First-principles data

crystal  system  functional  remark  result
Al$_2$O$_3$ (amorphous)  one Ar atom  PBE0-D3(BJ) on r2SCAN+rVV10 geometries  not checked against measurements; a learned potential made the glass; in some cells the gas only turns or shifts at the saddle, or a lower path may be missing, or counted from a lower form of the glass  barrier to diffusion (highest point of the easiest path through the glass, relative to the lowest site, median over 5 cells) 3.79 eV
amorphous organosilicate dielectric (SiCOH) averaging 0.67 methyl groups per silicon atom (simulated as Si$_{27}$C$_{18}$O$_{45}$H$_{54}$)  one NO molecule  r2SCAN on r2SCAN+rVV10 geometries  not checked against measurements; the glass is a bond-switching model; the search can miss sites where the gas takes an electron or reacts; in some cells one of the path's saddles is unconfirmed, so the barrier may be too low, or the top is approximate, as no saddle converged, or what the saddle joins is unconfirmed, or a structure isn't fully relaxed  barrier to diffusion (highest point of the easiest path through the glass, relative to the lowest site, median over 5 cells) 0.34 eV
SiBCN (amorphous, 8 at% H, model formula Si$_{28}$B$_{24}$N$_{54}$C$_8$H$_{10}$)  one N2 molecule  PBE0-D3(BJ) on r2SCAN+rVV10 geometries  not checked against measurements; the glass is a bond-switching model; for the intact gas, which may also react with the glass; in some cells counted from a lower form of the glass, or what the saddle joins is unconfirmed, or the top is approximate, as no saddle converged  barrier to diffusion (highest point of the easiest path through the glass, relative to the lowest site, median over 5 cells) 1.60 eV
amorphous Al2SiO5  one Ar atom, at one cell's bottleneck, in a ring of 5 Al, 2 Si and 7 O atoms, centred 1.48 Å from the nearest atom of the undisturbed glass, closest contact Ar to O 2.46 Å  r2SCAN+rVV10  not checked against measurements; a learned potential made the glass; bonds of the glass change; counted from a lower form of the glass  barrier to diffusion (highest point of the easiest path through the glass, relative to the lowest site) 1.95 eV
Ga$_2$O$_3$ (amorphous)  one H2O molecule, diffusion bottleneck in a single cell, its center 1.86 Å from the closest atom of the guest-free glass, closest contact d(H–O) = 1.37 Å  r2SCAN on r2SCAN+rVV10 geometries  not checked against measurements; a learned potential made the glass; for the intact gas, which may also react with the glass; the gas reacts beyond the saddle; one of the path's saddles is unconfirmed, so the barrier may be too low; a lower site may be missing  barrier to diffusion (highest point of the easiest path through the glass, relative to the lowest site) 2.62 eV
H$_{12}$Si$_{108}$ model of a-Si:H with 10% H  one NH3 molecule, at the bottleneck of one cell, 12-membered Si ring, centered 2.25 Å from the nearest atom of the unperturbed glass, shortest contact H–H 1.79 Å  rev-vdW-DF2 on r2SCAN+rVV10 geometries  not checked against measurements; a learned potential made the glass; bonds of the glass change; for the intact gas, which may also react with the glass; another electronic state may be lower; a lower path may be missing; counted from a lower form of the glass  barrier to diffusion (highest point of the easiest path through the glass, relative to the lowest site) 3.53 eV
hydrogenated amorphous silicon carbonitride (a-SiCN:H, 21 at.% H, Si$_{46}$N$_{32}$C$_{26}$H$_{28}$ cell)  one Kr atom, at the bottleneck of one simulation cell, in a ring of 6 Si, 3 C and 3 N atoms, centered 0.7 Å from the nearest atom of the unperturbed glass, shortest contact Kr–H 2.34 Å  PBE0-D3(BJ) on r2SCAN+rVV10 geometries  not checked against measurements; the glass is a bond-switching model; bonds of the glass change; counted from a lower form of the glass  barrier to diffusion (highest point of the easiest path through the glass, relative to the lowest site) 5.20 eV
OSG (SiCOH) with one methyl group per three Si atoms (modeled as Si$_{30}$C$_{10}$O$_{55}$H$_{30}$)  one N2 molecule  rev-vdW-DF2 on r2SCAN+rVV10 geometries  not checked against measurements; the glass is a bond-switching model; in some cells what the saddle joins is unconfirmed, or the top is approximate, as no saddle converged, or the barrier is only a lower bound for its path, or a structure isn't fully relaxed  barrier to diffusion (highest point of the easiest path through the glass, relative to the lowest site, median over 5 cells) 0.77 eV
InGaZnO$_4$ (amorphous)  one H2 molecule  rev-vdW-DF2 on r2SCAN+rVV10 geometries  not checked against measurements; a learned potential made the glass; for the intact gas, which may also react with the glass; in some cells the energy may include a settling of the glass, or a lower path may be missing, or the gas reacts beyond the saddle  barrier to diffusion (highest point of the easiest path through the glass, relative to the lowest site, median over 5 cells) 1.51 eV
a-SiN:H ([H] = 20 at.%, cell composition Si$_{44}$N$_{62}$H$_{26}$)  one NH3 molecule  r2SCAN on r2SCAN+rVV10 geometries  not checked against measurements; the glass is a bond-switching model; for the intact gas, which may also react with the glass; in some cells a lower path may be missing, or counted from a lower form of the glass  barrier to diffusion (highest point of the easiest path through the glass, relative to the lowest site, median over 5 cells) 2.58 eV
Si$_2$N$_2$O (amorphous)  one Ar atom, passing through a ring of 6 Si, 5 N and 1 O at one periodic cell's bottleneck, centred 1.56 Å from the nearest atom of the undisturbed structure, closest contact 2.23 Å between Ar of the gas and O of the glass  r2SCAN+rVV10  not checked against measurements; a learned potential made the glass; counted from a lower form of the glass  barrier to diffusion (highest point of the easiest path through the glass, relative to the lowest site) 5.87 eV
sp²-bonded a-BN  one NH3 molecule, at the bottleneck of one simulation cell, within a ring of 9 B and 9 N, centered 2.48 Å from the nearest atom of the unperturbed glass, shortest contact H···N 1.96 Å  r2SCAN on r2SCAN+rVV10 geometries  not checked against measurements; the glass is a bond-switching model; for the intact gas, which may also react with the glass; the barrier is only a lower bound for its path; one of the path's saddles is unconfirmed, so the barrier may be too low; a lower path may be missing; counted from a lower form of the glass  barrier to diffusion (highest point of the easiest path through the glass, relative to the lowest site) 3.72 eV
Si$_4$O$_5$N$_2$ (amorphous)  one NO molecule, one simulation cell's bottleneck, Si8N3O5 ring, centered 1.97 Å from the closest atom of the pristine glass, closest contact O···O = 2.41 Å  PBE0-D3(BJ) on r2SCAN+rVV10 geometries  not checked against measurements; a learned potential made the glass; the search can miss sites where the gas takes an electron or reacts; a structure isn't fully relaxed  barrier to diffusion (highest point of the easiest path through the glass, relative to the lowest site) 0.95 eV